Calculated properties

1. gamma-molybdenum monocarbide [P6̄m2], at 300 K: r2SCAN cubic anharmonicity of the forces at classical thermal amplitudes as a percentage of the harmonic term 9, percentage share of four-phonon interactions in the scattering of heat-conducting phonons 1, wave-like tunneling share of κ_L in percent 0.00
2. ordered Sr₀.₅Ca₀.₅AlSiN₃ [P1], conduction electrons: r2SCAN + spin-orbit coupling Seebeck coefficient (1e+18 cm⁻³ doping, 900 K) -738 uV/K, Seebeck coefficient (1e+19 cm⁻³ doping, 900 K) -540 uV/K, Seebeck coefficient (1e+20 cm⁻³ doping, 900 K) -343 uV/K, Seebeck coefficient (1e+21 cm⁻³ doping, 900 K) -160 uV/K
3. AgCu2SbS4 [I-42m]: r2SCAN square root of the c-axis mean-square displacement (MSD) of S at 298 K 0.118 angstrom, rms vibrational amplitude of sulfur in a direction perpendicular to c at 298 K 0.111 angstrom
4. PdNa₂Se₂ [Cmc2₁], holes: r2SCAN + spin-orbit coupling (remark: The undoped crystal's own electrons and holes change the coefficient by 10 μV/K or more up to 10¹⁹ per cm³ at 900 K, and the second set's often at heavier doping and lower temperature too. Those values, of which some even have their sign reversed, hang on the gap, and on giving electrons and holes the same relaxation time. r2SCAN usually makes a gap too narrow. HSE06 gives these bands a gap of 1.54 eV) Seebeck coefficient (1e+18 cm⁻³ doping, 900 K) -150 uV/K, Seebeck coefficient (1e+19 cm⁻³ doping, 900 K) 507 uV/K, Seebeck coefficient (1e+20 cm⁻³ doping, 900 K) 392 uV/K, Seebeck coefficient (1e+21 cm⁻³ doping, 900 K) 210 uV/K
5. In₂Ca₄N [I4₁/amd], holes: HSE06 + spin-orbit coupling max. power factor/τ (T = 300 K) 1.6 ×10¹⁰ W/(m K² s), max. power factor/τ (T = 600 K) 3.9 ×10¹⁰ W/(m K² s), max. power factor/τ (T = 900 K) 7.2 ×10¹⁰ W/(m K² s)
6. HgAg₂SiSe₂S₂ [C2]: r2SCAN maximum phonon wavenumber 524 1/cm, frequency of the uppermost LO branch as q → 0 524 1/cm, mean vibrational frequency 169 1/cm, Debye temp. (from avg. phonon frequency) 324 K, maximum phonon gap width Δω_max 83 1/cm, vibrational zero-point energy 31.4 meV per atom
7. YBiFe2O6 [R3], at 300 K: r2SCAN+U cutoff frequency for 50% of the phonon heat transport in 100 nm grains 60 1/cm, cutoff frequency for 90% of the phonon heat transport in 100 nm grains 241 1/cm
8. Pt₄ZrHf₂Sb₄ [I4̄2m], conduction electrons: r2SCAN + spin-orbit coupling (remark: The undoped crystal's own electrons and holes change the coefficient by 10 μV/K or more up to 10¹⁸ per cm³ at 900 K, and the second set's often at heavier doping and lower temperature too. Those values hang on the gap, and on giving electrons and holes the same relaxation time. HSE06 gives these bands a gap of 1.33 eV) Seebeck coefficient (1e+18 cm⁻³ doping, 300 K) -491 uV/K, Seebeck coefficient (1e+19 cm⁻³ doping, 300 K) -301 uV/K, Seebeck coefficient (1e+20 cm⁻³ doping, 300 K) -163 uV/K, Seebeck coefficient (1e+21 cm⁻³ doping, 300 K) -77 uV/K